interstitial H at the coincidence interface of RuAl(110) with N-terminated TiN(111), one solute atom per 1.64 nm², matched at 13:21 surface cells, rotated by 11.3°, TiN strained by 1.7% and -1.2% | r²SCAN (remark: not checked against measurements; an idealized interface, with no sites tried inside the TiN; the host has moments that may be an artifact) | free-surface segregation energy from an interstitial site in bulk RuAl (negative if bound), solute on the TiN fracture surface -1.69 eV
VOF3⁻(g) → VF3(g) + O⁻(g) | ωB97M-V//ωB97X-D3(BJ) (remark: not checked against measurements; unsure, as CCSD(T) disagrees) | dissociation energy (T = 0 K) 6.67 eV
gas-phase dissociative electron attachment e⁻ + Te(SiMe3) → Te + SiMe3⁻ | r2SCAN-D4//ωB97X-D3(BJ) (remark: not checked against measurements) | minimum energy thermochemically required for the reaction at 0 K 2.16 eV
InLa2Si2 [#55], r2SCAN structure, axes c < a < b | LAK | ballistic-limit conductance per cross-sectional area, current crossing the (001) plane 0.340 ×10¹⁵ S/m² | ballistic-limit conductance per cross-sectional area, current crossing the (100) plane 0.149 ×10¹⁵ S/m² | ballistic-limit conductance per cross-sectional area, current crossing the (010) plane 0.183 ×10¹⁵ S/m² | ballistic-limit conductance per cross-sectional area, current crossing the (110) plane 0.157 ×10¹⁵ S/m² | ballistic-limit conductance per cross-sectional area, current crossing the (101) plane 0.301 ×10¹⁵ S/m² | ballistic-limit conductance per cross-sectional area, current crossing the (011) plane 0.329 ×10¹⁵ S/m²
amorphous Al2O3 with 7.2 OH/nm², reaction [C2H3O2]* + MoCl5 → Cl* + [C2H3O2]MoCl4* at a full inhibitor layer of acetic acid (bound by AcOH + OH* → C2H3O2* + H2O; 5.4 per nm²), 1.11 nm² cell, gas at 10 Pa | transition-state theory on HSE06-D3(BJ)//r2SCAN+rVV10 (remark: not checked against measurements; an unconfirmed saddle; one patch of a glass that a learned potential made; other bonds change too; the reference layer relaxed to a lower form; the slab has a lower form; with estimated vibrations) | Arrhenius activation energy of the reaction from the adsorbed state at 400 °C 2.31 eV | log10(k/s⁻¹) from the adsorbed state at 400 °C -4.1 | log10 of the reverse rate constant in s⁻¹ at 400 °C 3.9 | log10(forward TOF / s⁻¹) at 400 °C, without the back reaction -11.1
an N vacancy near the interface of Si3N4 on Si(001), 0.5 Å into the Si from interface 2, at a site bonded to 3 Si, Fermi level at the VBM of Si, against N2 molecules | r²SCAN (remark: one site in one model; not checked against measurements) | defect formation energy in charge state +1 3.74 eV
gas-phase dissociative electron attachment e⁻ + GaCl2(NEtMe) → GaCl2 + NEtMe⁻ | ωB97M-V//ωB97X-D3(BJ) (remark: not checked against measurements) | minimum energy thermochemically required for the reaction at 0 K 2.54 eV
lithium monoboride [#194], r2SCAN structure | r2SCAN + Boltzmann transport with a constant mean free path (remark: not checked against measurements; the lattice has imaginary phonons at 295 K in one or more functionals) | orbital contribution to the transverse MR ratio (3-axis avg., B·λ = 100 T·nm) 1.5 % | orbital contribution to the transverse MR ratio (3-axis avg., B·λ = 1000 T·nm) 40 % | orbital contribution to the longitudinal magnetoresistance at Bλ = 100 T nm, averaged over x, y and z 0.89 % | orbital contribution to the longitudinal magnetoresistance at Bλ = 1000 T nm, averaged over x, y and z 15 %